When an ordered monolayer of the thiol C10H5F17S (R-SH → RS* + ½ H2, R = 1H,1H,2H,2H-perfluorodecyl) on (100) face of bare copper (2.63 molecules/nm², 1 per cell) is calculated with BEEF-vdW on rev-vdW-DF2 geometries (remark: not checked against measurements), the bare-substrate work function is 4.73 eV.

We ran optB88-vdW on rev-vdW-DF2 geometries on an ordered monolayer of the thiol C2H6S (R-SH → RS* + ½ H2, R = ethyl) on (111) face of bare silver (5.56 molecules/nm², 2 per cell) (remark: not checked against measurements; noisy by about 0.05 eV) and found that its bare-substrate work function is 4.79 eV.

We ran optB88-vdW on rev-vdW-DF2 geometries on an ordered monolayer of the phosphonic acid C12H27O3P (R-PO(OH)2 → RPO3H* + ½ H2, R = dodecyl) on (110) face of bare tungsten (4.72 molecules/nm², 1 per cell) (remark: not checked against measurements; noisy by about 0.05 eV) and found that its bare-substrate work function is 5.07 eV.

We ran optB88-vdW on rev-vdW-DF2 geometries on an ordered monolayer of the sulfonic acid C8H18O3S (R-SO3H → RSO3* + ½ H2, R = octyl) on (0001) face of bare ruthenium (3.97 molecules/nm², 1 per cell) (remark: not checked against measurements; noisy by about 0.05 eV) and found that its bare-substrate work function is 5.32 eV.

We ran rev-vdW-DF2 on an ordered monolayer of the thiol C11H24S (R-SH → RS* + ½ H2, R = undecyl) on bare Au(111) (4.58 molecules per nm², 1 per cell) (remark: not checked against measurements; without the herringbone reconstruction) and found that its bare-substrate work function is 5.44 eV.

When an ordered monolayer of the sulfonic acid C18H38O3S (R-SO3H → RSO3* + ½ H2, R = octadecyl) on (110) face of bare molybdenum (4.09 molecules/nm², 2 per cell) is calculated with optB88-vdW on rev-vdW-DF2 geometries (remark: not checked against measurements; noisy by about 0.05 eV), the bare-substrate work function is 4.85 eV.